Simulation summary

formula, system, theory, remark, result
gaseous BCl2(OEt), name: dichloro(ethoxy)borane, G0W0@ωB97X-D3(BJ)//ωB97X-D3(BJ), -, "binding energy of occupied level 1 counted down from the HOMO, degenerate levels counted once 11.6 eV; binding energy of occupied level 2 counted down from the HOMO, degenerate levels counted once 11.7 eV; binding energy of occupied level 3 counted down from the HOMO, degenerate levels counted once 12.1 eV; binding energy of occupied level 4 counted down from the HOMO, degenerate levels counted once 12.4 eV; binding energy of occupied level 5 counted down from the HOMO, degenerate levels counted once 12.5 eV; binding energy of occupied level 6 counted down from the HOMO, degenerate levels counted once 13.5 eV"
gaseous Ga(NMe2)3, name: tris(dimethylamido)gallium, G0W0@ωB97X-D3(BJ)//ωB97X-D3(BJ), -, "binding energy of occupied level 1 counted down from the HOMO, degenerate levels counted once 7.9 eV"
gaseous Sn(GeH3)Cl3, name: trichloro(germyl)tin, G0W0@ωB97X-D3(BJ)//ωB97X-D3(BJ), -, "binding energy of occupied level 1 counted down from the HOMO, degenerate levels counted once 10.8 eV"
gaseous TiF4, name: titanium tetrafluoride, G0W0@ωB97X-D3(BJ)//ωB97X-D3(BJ), not checked against measurements, "binding energy of occupied level 1 counted down from the HOMO, degenerate levels counted once 15.6 eV; binding energy of occupied level 2 counted down from the HOMO, degenerate levels counted once 16.1 eV; binding energy of occupied level 3 counted down from the HOMO, degenerate levels counted once 16.8 eV; binding energy of occupied level 4 counted down from the HOMO, degenerate levels counted once 17.1 eV; binding energy of occupied level 5 counted down from the HOMO, degenerate levels counted once 36.9 eV"
gaseous IrCp(C2H4), name: (cyclopentadienyl)(ethylene)iridium, G0W0@ωB97X-D3(BJ)//ωB97X-D3(BJ), not checked against measurements, "binding energy of occupied level 1 counted down from the HOMO, degenerate levels counted once 7.0 eV; binding energy of occupied level 2 counted down from the HOMO, degenerate levels counted once 7.7 eV; binding energy of occupied level 3 counted down from the HOMO, degenerate levels counted once 8.4 eV; binding energy of occupied level 4 counted down from the HOMO, degenerate levels counted once 8.6 eV; binding energy of occupied level 5 counted down from the HOMO, degenerate levels counted once 9.8 eV; binding energy of occupied level 6 counted down from the HOMO, degenerate levels counted once 10.6 eV"
gaseous SrI2, name: strontium diiodide, G0W0@ωB97X-D3(BJ)//ωB97X-D3(BJ), -, "binding energy of occupied level 1 counted down from the HOMO, degenerate levels counted once 9.4 eV"
gaseous SF5, name: sulfur pentafluoride, G0W0@ωB97X-D3(BJ)//ωB97X-D3(BJ), not checked against measurements, "binding energy of occupied level 1 counted down from the HOMO, degenerate levels counted once 11.7 eV; binding energy of occupied level 2 counted down from the HOMO, degenerate levels counted once 15.4 eV; binding energy of occupied level 3 counted down from the HOMO, degenerate levels counted once 16.3 eV; binding energy of occupied level 4 counted down from the HOMO, degenerate levels counted once 16.6 eV; binding energy of occupied level 5 counted down from the HOMO, degenerate levels counted once 17.4 eV; binding energy of occupied level 6 counted down from the HOMO, degenerate levels counted once 18.0 eV"
gaseous SnF(dmamp), name: (1-dimethylamino-2-methyl-2-propoxo)fluorotin, G0W0@ωB97X-D3(BJ)//ωB97X-D3(BJ), -, "binding energy of occupied level 1 counted down from the HOMO, degenerate levels counted once 8.9 eV"
gaseous SbH2F, name: fluorodihydridoantimony, G0W0@ωB97X-D3(BJ)//ωB97X-D3(BJ), -, "binding energy of occupied level 1 counted down from the HOMO, degenerate levels counted once 10.4 eV"
gaseous AsCl2(hmds), name: (bis(trimethylsilyl)amino)dichloroarsine, G0W0@ωB97X-D3(BJ)//ωB97X-D3(BJ), -, "binding energy of occupied level 1 counted down from the HOMO, degenerate levels counted once 9.6 eV; binding energy of occupied level 2 counted down from the HOMO, degenerate levels counted once 9.8 eV; binding energy of occupied level 3 counted down from the HOMO, degenerate levels counted once 11.0 eV; binding energy of occupied level 4 counted down from the HOMO, degenerate levels counted once 11.0 eV; binding energy of occupied level 5 counted down from the HOMO, degenerate levels counted once 11.1 eV; binding energy of occupied level 6 counted down from the HOMO, degenerate levels counted once 11.5 eV"
gaseous BCl2(AsH3), name: (arsine)dichloroboron, G0W0@ωB97X-D3(BJ)//ωB97X-D3(BJ), not checked against measurements, "binding energy of occupied level 1 counted down from the HOMO, degenerate levels counted once 6.6 eV; binding energy of occupied level 2 counted down from the HOMO, degenerate levels counted once 11.1 eV; binding energy of occupied level 3 counted down from the HOMO, degenerate levels counted once 11.3 eV; binding energy of occupied level 4 counted down from the HOMO, degenerate levels counted once 11.6 eV; binding energy of occupied level 5 counted down from the HOMO, degenerate levels counted once 12.2 eV; binding energy of occupied level 6 counted down from the HOMO, degenerate levels counted once 12.7 eV"
gaseous IrCl2(NH2), name: amidodichloroiridium, G0W0@ωB97X-D3(BJ)//ωB97X-D3(BJ), not checked against measurements, "binding energy of occupied level 1 counted down from the HOMO, degenerate levels counted once 8.6 eV; binding energy of occupied level 2 counted down from the HOMO, degenerate levels counted once 8.7 eV; binding energy of occupied level 3 counted down from the HOMO, degenerate levels counted once 9.3 eV; binding energy of occupied level 4 counted down from the HOMO, degenerate levels counted once 11.3 eV; binding energy of occupied level 5 counted down from the HOMO, degenerate levels counted once 12.2 eV; binding energy of occupied level 6 counted down from the HOMO, degenerate levels counted once 12.2 eV"
gaseous Cu(NEt2), name: (diethylamido)copper, G0W0@ωB97X-D3(BJ)//ωB97X-D3(BJ), not checked against measurements, "binding energy of occupied level 1 counted down from the HOMO, degenerate levels counted once 6.9 eV; binding energy of occupied level 2 counted down from the HOMO, degenerate levels counted once 8.7 eV; binding energy of occupied level 3 counted down from the HOMO, degenerate levels counted once 10.0 eV; binding energy of occupied level 4 counted down from the HOMO, degenerate levels counted once 10.2 eV; binding energy of occupied level 5 counted down from the HOMO, degenerate levels counted once 11.0 eV; binding energy of occupied level 6 counted down from the HOMO, degenerate levels counted once 11.6 eV"
gaseous AlMe3(NMe3), name: trimethyl(trimethylamine)aluminium, G0W0@ωB97X-D3(BJ)//ωB97X-D3(BJ), -, "binding energy of occupied level 1 counted down from the HOMO, degenerate levels counted once 9.2 eV"
gaseous Fe(PF3)2, name: bis(trifluorophosphine)iron, G0W0@ωB97X-D3(BJ)//ωB97X-D3(BJ), not checked against measurements, "binding energy of occupied level 1 counted down from the HOMO, degenerate levels counted once 7.3 eV; binding energy of occupied level 2 counted down from the HOMO, degenerate levels counted once 7.8 eV; binding energy of occupied level 3 counted down from the HOMO, degenerate levels counted once 8.2 eV; binding energy of occupied level 4 counted down from the HOMO, degenerate levels counted once 8.7 eV; binding energy of occupied level 5 counted down from the HOMO, degenerate levels counted once 9.1 eV; binding energy of occupied level 6 counted down from the HOMO, degenerate levels counted once 12.2 eV"
gaseous SiMe(CF3), name: methyl(trifluoromethyl)silicon, G0W0@ωB97X-D3(BJ)//ωB97X-D3(BJ), -, "binding energy of occupied level 1 counted down from the HOMO, degenerate levels counted once 9.6 eV; binding energy of occupied level 2 counted down from the HOMO, degenerate levels counted once 11.8 eV; binding energy of occupied level 3 counted down from the HOMO, degenerate levels counted once 14.8 eV; binding energy of occupied level 4 counted down from the HOMO, degenerate levels counted once 14.8 eV; binding energy of occupied level 5 counted down from the HOMO, degenerate levels counted once 14.9 eV; binding energy of occupied level 6 counted down from the HOMO, degenerate levels counted once 15.5 eV"
gaseous Rh(allyl), name: (allyl)rhodium, G0W0@ωB97X-D3(BJ)//ωB97X-D3(BJ), not checked against measurements, "binding energy of occupied level 1 counted down from the HOMO, degenerate levels counted once 6.8 eV; binding energy of occupied level 2 counted down from the HOMO, degenerate levels counted once 7.2 eV; binding energy of occupied level 3 counted down from the HOMO, degenerate levels counted once 7.6 eV; binding energy of occupied level 4 counted down from the HOMO, degenerate levels counted once 8.1 eV; binding energy of occupied level 5 counted down from the HOMO, degenerate levels counted once 9.7 eV; binding energy of occupied level 6 counted down from the HOMO, degenerate levels counted once 10.8 eV"
gaseous SnH(OH)2, name: hydridodihydroxotin, G0W0@ωB97X-D3(BJ)//ωB97X-D3(BJ), not checked against measurements, "binding energy of occupied level 1 counted down from the HOMO, degenerate levels counted once 8.9 eV; binding energy of occupied level 2 counted down from the HOMO, degenerate levels counted once 11.3 eV; binding energy of occupied level 3 counted down from the HOMO, degenerate levels counted once 11.5 eV; binding energy of occupied level 4 counted down from the HOMO, degenerate levels counted once 11.7 eV; binding energy of occupied level 5 counted down from the HOMO, degenerate levels counted once 11.9 eV; binding energy of occupied level 6 counted down from the HOMO, degenerate levels counted once 12.4 eV"
gaseous SiMe3(CH2Ph), name: (benzyl)trimethylsilane, G0W0@ωB97X-D3(BJ)//ωB97X-D3(BJ), -, "binding energy of occupied level 1 counted down from the HOMO, degenerate levels counted once 8.5 eV; binding energy of occupied level 2 counted down from the HOMO, degenerate levels counted once 9.1 eV; binding energy of occupied level 3 counted down from the HOMO, degenerate levels counted once 10.8 eV; binding energy of occupied level 4 counted down from the HOMO, degenerate levels counted once 12.0 eV; binding energy of occupied level 5 counted down from the HOMO, degenerate levels counted once 12.6 eV; binding energy of occupied level 6 counted down from the HOMO, degenerate levels counted once 13.4 eV"
gaseous SbO2F, name: fluorodioxoantimony, G0W0@ωB97X-D3(BJ)//ωB97X-D3(BJ), -, "binding energy of occupied level 1 counted down from the HOMO, degenerate levels counted once 12.1 eV"
gaseous Cr(CO)5, name: pentacarbonylchromium, G0W0@ωB97X-D3(BJ)//ωB97X-D3(BJ), not checked against measurements, "binding energy of occupied level 1 counted down from the HOMO, degenerate levels counted once 8.0 eV; binding energy of occupied level 2 counted down from the HOMO, degenerate levels counted once 8.2 eV; binding energy of occupied level 3 counted down from the HOMO, degenerate levels counted once 14.1 eV; binding energy of occupied level 4 counted down from the HOMO, degenerate levels counted once 14.1 eV; binding energy of occupied level 5 counted down from the HOMO, degenerate levels counted once 14.2 eV; binding energy of occupied level 6 counted down from the HOMO, degenerate levels counted once 14.7 eV"
gaseous SnH3(vinyl), name: trihydrido(vinyl)tin, G0W0@ωB97X-D3(BJ)//ωB97X-D3(BJ), -, "binding energy of occupied level 1 counted down from the HOMO, degenerate levels counted once 10.4 eV"
gaseous SiMe3(Me-amd), "name: (N,N'-dimethylacetamidinato)trimethylsilane", G0W0@ωB97X-D3(BJ)//ωB97X-D3(BJ), -, "binding energy of occupied level 1 counted down from the HOMO, degenerate levels counted once 8.1 eV; binding energy of occupied level 2 counted down from the HOMO, degenerate levels counted once 9.0 eV; binding energy of occupied level 3 counted down from the HOMO, degenerate levels counted once 10.5 eV; binding energy of occupied level 4 counted down from the HOMO, degenerate levels counted once 11.7 eV; binding energy of occupied level 5 counted down from the HOMO, degenerate levels counted once 11.9 eV; binding energy of occupied level 6 counted down from the HOMO, degenerate levels counted once 13.2 eV"
gaseous ZnEt2(SMe2), name: (dimethyl sulfide)diethylzinc, G0W0@ωB97X-D3(BJ)//ωB97X-D3(BJ), -, "binding energy of occupied level 1 counted down from the HOMO, degenerate levels counted once 8.3 eV"